Crystal; System; Method; Remark; Average Al bond length [angstrom]; Smallest nearest-neighbor distance around Al [angstrom]; CN_eff(Al); Δr_max(Al) from the ideal site [angstrom]; Δr_max(O) from the ideal site [angstrom]
RP-phase Sr₅Ti₄O₁₃ co-doped with 1 Al and 1 Nb at the Ti site per 2 f.u.; energetically preferred among sampled configurations, mechanically free, C2 structure; r2SCAN+rVV10; not checked against measurements; 1.918; 1.909; 6; 0.01; 0.08